Computed values

harmonic transition-state theory on optB88-vdW//rev-vdW-DF2 gives bond scission in SiF₂I* yielding SiF₂* + I* on Si-terminated HfSi(210) (axes chosen so that b < c < a) (remark: the same calculation in rev-vdW-DF2 missed its lab check on barriers) a log10 of the forward rate constant in s⁻¹ at 200 °C of 11.9, a log10 of the forward rate constant in s⁻¹ at 300 °C of 12.1, a log10 of the forward rate constant in s⁻¹ at 400 °C of 12.2 and a log10 of the backward rate constant in site⁻¹ s⁻¹ at 300 °C and unit coverages of 12.1.